wurtzite OZn, interstitial N (Nᵢ), charge +1, spin 1, about Cs symmetry, nucleus: Zn with 3 O at 1.92 to 1.93 Å and 1 N at 2.07 Å, 2.07 Å from the atom with the most spin, mean of 2 alike
functional: HSE06
remark: the isotropic part lacks core polarization
isotropic ⁶⁷Zn hyperfine coupling a: 2.11 MHz
axial ⁶⁷Zn hyperfine coupling b (A∥ = a + 2b): 3.63 MHz

monoclinic GaInO₄Zn (P2/m, #10), Sb substitutional on Ga (SbGa), Ga and Zn ordered in rows, charge +1, spin 1/2, about Cs symmetry, nucleus: Zn with 4 O at 1.95 to 2.03 Å, 3.25 Å from the atom with the most spin, mean of 2 alike
functional: HSE06
remark: this charge is never the stable one; the isotropic part lacks core polarization
isotropic ⁶⁷Zn hyperfine coupling a: 5.94 MHz
axial ⁶⁷Zn hyperfine coupling b (A∥ = a + 2b): 0.21 MHz

Si-I, Zn–Sn defect pair (ZnSi–SnSi), charge -1, spin 1/2, about C3v symmetry, nucleus: Zn with 3 Si at 2.33 to 2.34 Å and 1 Sn at 2.66 Å, part of the defect, 2.66 Å from the atom with the most spin
functional: HSE06
remark: the isotropic part lacks core polarization
isotropic ⁶⁷Zn hyperfine coupling a: 7.93 MHz
axial ⁶⁷Zn hyperfine coupling b (A∥ = a + 2b): 10.1 MHz